Simulation summary

[RPBE] Hf diffusion along the (11-21)[1-100] symmetric tilt grain boundary in hcp Ru (remark: the same calculation in r2SCAN missed its lab check): total activation energy for diffusion along [1-100] = 3.02 eV, total activation energy for diffusion along [11-2-6] = 3.06 eV, activation energy difference relative to bulk diffusion, along the easiest direction = -1.49 eV, Ea,gb(min) − Ea,bulk + ΔE_seg = -1.95 eV
[RPBE] Ga migration in bulk Rh (remark: the same calculation in r2SCAN missed its lab check): activation energy of diffusion, Ea, with any defect formation energy included = 3.13 eV
[r²SCAN] N grain boundary diffusion along the Σ9 (221)[1-10] symmetric tilt boundary in fcc Cu (remark: this method missed its lab check): total activation energy for diffusion along [1-10] = 0.27 eV, total activation energy for diffusion along [11-4] = 1.03 eV, activation energy difference relative to bulk diffusion, along the easiest direction = -0.81 eV, Ea,gb(min) − Ea,bulk + ΔE_seg = -1.39 eV
[PBEsol] P diffusion along the Σ5 twist grain boundary on the (001) plane of fcc Ir (remark: the same calculation in r2SCAN missed its lab check): total activation energy for diffusion along [310] = 2.12 eV, total activation energy for diffusion along [-130] = 2.11 eV, activation energy difference relative to bulk diffusion, along the easiest direction = -0.48 eV, Ea,gb(min) − Ea,bulk + ΔE_seg = -1.98 eV